La₆PtGa₂ intermetallic (space group P6̄2m); DFT-r2SCAN; DOS at EF 0.67 per eV per atom
C₁₆H₁₆Cl₂N₄O₆ (space group P1̄); DFT-HSE06; computed min. direct gap 3.61 eV; computed band-gap energy (incl. SOC) 3.59 eV
AuZnGe (space group F-43m); DFT-r2SCAN; unscreened Drude plasma frequency ħω_p 7.09 eV; lowest plasmon frequency 12.61 eV; LSPR quality factor −ε′/ε″ (λ = 633 nm) 0.05; total solar absorptance of an opaque surface 34 %; luminous transmittance of a 10 nm thick film 26 %; mean interband ε″ (800–2500 nm) 18
CsBa₂MoF₈ (cesium barium molybdenum fluoride) (space group P2/m); r²SCAN+U; average electron effective mass 0.61 mₑ
Hf₆CrGa₂ intermetallic (space group P6̄2m); DFT-r2SCAN; minimum hafnium–chromium bond distance d_min 2.65 Å; minimum hafnium–gallium bond distance d_min 2.89 Å
Sc₂RhSi₂ (scandium rhodium silicide) (space group C2/m); DFT-r2SCAN; minimum rhodium–silicon bond distance d_min 2.36 Å; nearest-neighbour spacing d(Si–Si) 2.43 Å; minimum scandium–silicon bond distance d_min 2.74 Å
MnScInS₃ (manganese scandium indium sulfide) (space group Cmcm); DFT-r2SCAN; B/G 1.36; compressional wave velocity 3.71 km s⁻¹; shear wave velocity 2.26 km s⁻¹; average sound velocity 2.50 km s⁻¹; Debye temperature 265 K; κph,min 0.58 W/m·K
Ra₃RhO₆ (radium rhodium oxide) (space group C2/m); r²SCAN shifted to the HSE06 gap; computed absorption onset energy minus bandgap 0.36 eV; E_onset (direct absorption, α = 10/μm) 1.89 eV; α_dir(589 nm) 32 per μm; ideal PCE at 0.5 μm absorber thickness (direct transitions only) 22.0 %
Ba₆Y₂Fe₄O₁₅ (barium yttrium iron oxide) (space group P2/c); r²SCAN+U; stiffness matrix element C46 2.1 GPa
BaCu6Ge2S8 (space group Pbcm); DFT-r2SCAN; average Bader volume per Ba atom 25.4 Å3; average Bader volume per Cu atom 13.9 Å3; average Bader volume per Ge atom 12.9 Å3; average Bader volume per S atom 23.2 Å3
Ac₃Ru₂O₁₀ (actinium ruthenium oxide) (space group C2/m); DFT-r2SCAN; average QTAIM charge of Ac 2.35 e; average QTAIM charge of Ru 2.08 e; average QTAIM charge of O -1.12 e
LaGaAl intermetallic (space group P6̄m2); DFT-r2SCAN (remark: metallic, and in good metals electrons carry most of the heat); electronic thermal conductivity from the Wiedemann–Franz law at 300 K 17 W/m·K; B/G 1.26; compressional wave velocity 5.17 km s⁻¹; shear wave velocity 3.21 km s⁻¹; average sound velocity 3.54 km s⁻¹; Debye temperature 362 K; κph,min 0.76 W/m·K
Li₂HgSnF₈ (lithium mercury tin fluoride) (space group Cmmm); r²SCAN shifted to the HSE06 gap; E_onset (direct absorption, α = 1/μm) 5.53 eV; computed absorption onset energy minus bandgap 0.72 eV; E_onset (direct absorption, α = 10/μm) 6.91 eV; α_dir(589 nm) 0.00 per μm; ideal PCE at 0.5 μm absorber thickness (direct transitions only) 0.0 %
Sr₂Mg₁₂Al₇ intermetallic (space group P3̄); DFT-r2SCAN; L* 90; color coordinate a* 0.00; b* value -2; chroma C* 2
PbZrV₂O₈ (lead zirconium vanadium oxide) (space group P3̄m1); DFT-r2SCAN; V 3d electron count per atom (filled states) 2.9; barycentre of the filled part of the V 3d band referenced to the valence band edge Ev -2.88 eV; O 2p electron count per atom (filled states) 4.8; barycentre of the filled part of the O 2p band referenced to the valence band edge Ev -1.92 eV
Rb₃WCl₇ (rubidium tungsten chloride) (space group P4/mbm); r²SCAN+U+rVV10; antiferromagnetic transition temperature 2.9 K; TMF 4.1 K; Curie–Weiss temperature -4.1 K; total magnon bandwidth W_mag 1.1 meV; maximum magnon velocity 0.73 km s⁻¹; min. magnon speed 0.58 km s⁻¹